First-principles data

compound  symmetry  functional  remark  alloy formation enthalpy from the Pm3̄m parent compounds CsPbBr₃ and CsSnBr₃ [meV atom⁻¹]
Cs3SnPb2Br9  P-3m1  HSE06 hybrid DFT  doubtful: it includes the strain energy of another functional's geometry  0.201
Cs₄SnPb₃Br₁₂  Im3̄m, no. 229  DFT (PBEsol)  doubtful: the cell and its end members may not have kept one structure  0.867